DFT results

According to MACE-MPA-0 (machine-learned potential), rhombohedral BaPt3 (space group R-3m) (remark: without LO-TO splitting) has a maximum zone-center phonon frequency (no LO-TO splitting) of 161 cm-1.

At the r2SCAN level, BeHg2ZnTe4 (space group R3m) (remark: without LO-TO splitting) shows a maximum zone-center phonon frequency (no LO-TO splitting) of 458 cm-1.

At the HSE06 level, rhombohedral CaYB2O6 (space group R-3) (using the BaYB2O6 cell parameters) (remark: without LO-TO splitting) shows a maximum zone-center phonon frequency (no LO-TO splitting) of 1182 cm-1.

According to r2SCAN, orthorhombic ordered In0.75Ga0.25P0.75As0.25 (space group Amm2) (biaxially strained by +3% in the (001) plane, cell otherwise fixed) (remark: without LO-TO splitting) has a maximum zone-center phonon frequency (no LO-TO splitting) of 312 cm-1.

At the HSE06 level, tetragonal Cs2YbCl4 (space group I4/mmm) ((001)-plane biaxial strain: -0.75%) (remark: without LO-TO splitting) shows a maximum zone-center phonon frequency (no LO-TO splitting) of 240 cm-1.

At the PET-MAD-S 1.6 (machine-learned potential) level, hexagonal RbCaAt3 (space group P63/mmc) (remark: without LO-TO splitting) shows a maximum zone-center phonon frequency (no LO-TO splitting) of 224 cm-1.

At the HSE06 level, CuPtAgAl (space group F-43m) (remark: without LO-TO splitting) shows a maximum zone-center phonon frequency (no LO-TO splitting) of 226 cm-1.

At the SevenNet-0 (machine-learned potential) level, tetragonal Y3Ru2Ni (space group P4/mmm) ((110)-plane biaxial strain: -1%) (remark: without LO-TO splitting) shows a maximum zone-center phonon frequency (no LO-TO splitting) of 192 cm-1.

At the r2SCAN+D3(BJ) level, tetragonal Ba2InO3Br (space group P4/nmm) ((001)-plane biaxial strain: -1%) (remark: without LO-TO splitting) shows a maximum zone-center phonon frequency (no LO-TO splitting) of 577 cm-1.

According to HSE06, rhombohedral HfCuNi3Zn (space group R3m) (remark: without LO-TO splitting) has a maximum zone-center phonon frequency (no LO-TO splitting) of 378 cm-1.

At the PET-OMat-S (machine-learned potential) level, Sc2InYN4 (space group P2/m) (remark: without LO-TO splitting) shows a maximum zone-center phonon frequency (no LO-TO splitting) of 593 cm-1.

At the MACE-MPA-0 (machine-learned potential) level, RbK4CuO2S (space group P4/mmm) (remark: without LO-TO splitting) shows a maximum zone-center phonon frequency (no LO-TO splitting) of 624 cm-1.

According to GAM, HgZn3STe3 (space group P3m1) (+2.4% biaxial strain in the (10-10) plane, other dimensions held) (remark: without LO-TO splitting) has a maximum zone-center phonon frequency (no LO-TO splitting) of 257 cm-1.

At the r2SCAN level, monoclinic Ca9Te2Se (space group C2/m) (remark: without LO-TO splitting) shows a maximum zone-center phonon frequency (no LO-TO splitting) of 195 cm-1.

According to HSEsol+SOC, tetragonal AgSn3 (space group P4/mmm) (remark: without LO-TO splitting) has a maximum zone-center phonon frequency (no LO-TO splitting) of 106 cm-1.

At the PBEsol level, tetragonal SrMg2Bi2 (space group I4/mmm) (biaxially strained by +2% in the (001) plane, cell otherwise fixed) (remark: without LO-TO splitting) shows a maximum zone-center phonon frequency (no LO-TO splitting) of 230 cm-1.